DFT results

compound	space group	system	theory	result
monoclinic ordered Sc2P0.5As0.5Bi	No. 10	-	MACE-MPA-0 (machine-learned potential)	shear modulus (VRH average) 37.74 GPa; Hill-averaged Young's modulus 97.24 GPa; Poisson's ratio (Voigt–Reuss–Hill average) 0.288; aggregate compressional wave velocity VP 4.476 km/s; polycrystalline shear wave velocity 2.442 km/s; Debye temperature derived from elastic moduli 284.8 K
hexagonal CaAl2Bi2	No. 194	-	PBEsol	shear modulus (VRH average) 23.38 GPa; Hill-averaged Young's modulus 59.10 GPa; elastic stiffness c11 75.90 GPa; elastic stiffness c12 27.40 GPa; elastic stiffness c13 25.67 GPa; elastic stiffness c33 66.86 GPa
monoclinic Mg3SnSi2O8	No. 12	-	SevenNet-l3i5 (machine-learned potential)	shear modulus (VRH average) 39.95 GPa; Hill-averaged Young's modulus 102.0 GPa; Poisson's ratio (Voigt–Reuss–Hill average) 0.276; aggregate compressional wave velocity VP 6.022 km/s; polycrystalline shear wave velocity 3.349 km/s; Debye temperature derived from elastic moduli 478.3 K
orthorhombic ordered Cd0.5Mg0.5Se0.5Te0.5	No. 31	-	PET-OMat-S (machine-learned potential)	shear modulus (VRH average) 14.60 GPa; Hill-averaged Young's modulus 38.92 GPa; Poisson's ratio (Voigt–Reuss–Hill average) 0.333; aggregate compressional wave velocity VP 3.584 km/s; polycrystalline shear wave velocity 1.795 km/s; Debye temperature derived from elastic moduli 189.9 K
Mg2GaVO6	R3	-	SevenNet-l3i5 (machine-learned potential)	shear modulus (VRH average) 57.75 GPa; Hill-averaged Young's modulus 153.5 GPa; elastic stiffness c11 256.0 GPa; elastic stiffness c12 133.5 GPa; elastic stiffness c13 87.05 GPa; elastic stiffness c33 228.0 GPa
Ca2Ir4LiSi3	P-4m2	-	SevenNet-l3i5 (machine-learned potential)	shear modulus (VRH average) 44.01 GPa; Hill-averaged Young's modulus 120.4 GPa; elastic stiffness c11 213.5 GPa; elastic stiffness c12 122.5 GPa; elastic stiffness c13 122.2 GPa; elastic stiffness c33 203.7 GPa
beta1-potassium hexafluorouranate(IV)	-	-	SevenNet-0 (machine-learned potential)	shear modulus (VRH average) 17.59 GPa; Hill-averaged Young's modulus 46.46 GPa; Poisson's ratio (Voigt–Reuss–Hill average) 0.321; aggregate compressional wave velocity VP 3.672 km/s; polycrystalline shear wave velocity 1.887 km/s; Debye temperature derived from elastic moduli 249.4 K
monoclinic Co2Pt3Ni3	No. 8	-	EAM (force field)	shear modulus (VRH average) 57.38 GPa; Hill-averaged Young's modulus 156.5 GPa; Poisson's ratio (Voigt–Reuss–Hill average) 0.364; aggregate compressional wave velocity VP 4.275 km/s; polycrystalline shear wave velocity 1.976 km/s; Debye temperature derived from elastic moduli 286.1 K
rhombohedral Zn2In3MnS8	No. 166	-	SevenNet-l3i5 (machine-learned potential)	shear modulus (VRH average) 22.20 GPa; Hill-averaged Young's modulus 60.01 GPa; elastic stiffness c11 108.0 GPa; elastic stiffness c12 51.25 GPa; elastic stiffness c13 44.60 GPa; elastic stiffness c33 108.9 GPa
trigonal Mg3Pd4Cd2	No. 164	-	MACE-MPA-0 (machine-learned potential)	shear modulus (VRH average) 21.78 GPa; Hill-averaged Young's modulus 59.93 GPa; elastic stiffness c11 147.2 GPa; elastic stiffness c12 60.96 GPa; elastic stiffness c13 44.92 GPa; elastic stiffness c33 131.7 GPa
cubic Zn3PbTe4	No. 215	at the lattice parameters of Cd3PbTe4	PBEsol	shear modulus (VRH average) 7.50 GPa; Hill-averaged Young's modulus 19.92 GPa; elastic stiffness c11 32.04 GPa; elastic stiffness c12 12.95 GPa; elastic stiffness c44 6.38 GPa; Poisson's ratio (Voigt–Reuss–Hill average) 0.328
triclinic AlSF	No. 2	-	PET-MAD-S 1.6+D3(BJ) (machine-learned potential)	shear modulus (VRH average) 19.75 GPa; Hill-averaged Young's modulus 48.87 GPa; Poisson's ratio (Voigt–Reuss–Hill average) 0.238